{"formula": "α-cristobalite SiO2(101) with 4.9 single silanols per nm²", "case": "reaction O-H* + AlCl3 → O-AlCl2* + HCl (first ligand exchange), 1.63 nm² cell", "xc": "r2SCAN+rVV10", "remark": "this method missed its lab check on barriers; a lower path may exist", "energy barrier measured from the adsorbed state [eV]": 0.60, "apparent barrier referenced to separated reactants [eV]": -1.11, "ΔE‡_rev (adsorbed products) [eV]": 0.58, "overall energy barrier including desorption (largest rise from any state to a later one) [eV]": 0.60}
{"formula": "H-terminated Si(100)-(2×1), one H per dimer atom", "case": "etch step (*Si)2(*SiH)GeF + HF(g) → (*Si)2GeF2 + *SiH2 (HF breaking the Ge-Si dimer bond; Ge in place of the reacting Si atom), A = 1.18 nm² per surface cell", "xc": "RPBE//r2SCAN+rVV10", "remark": "r2SCAN+rVV10 missed its lab check on barriers", "energy barrier from the adsorbed state [eV]": 1.56, "energy of the TS referenced to the separated reactants [eV]": 1.39, "reverse reaction barrier [eV]": 1.57}
{"formula": "clean Si0.5Ge0.5(001)-(2×1) strained to Si (−2.0%)", "case": "reaction PH3(g) → PH2* + H* (dissociative adsorption) at the two atoms of one dimer (bare Ge and bare Ge), lateral cell area of 2.36 nm²", "xc": "r2SCAN+rVV10", "remark": "this method missed its lab check on barriers; one random arrangement of the alloy; the adsorbed state is at another site", "energy barrier measured from the adsorbed state [eV]": 1.21}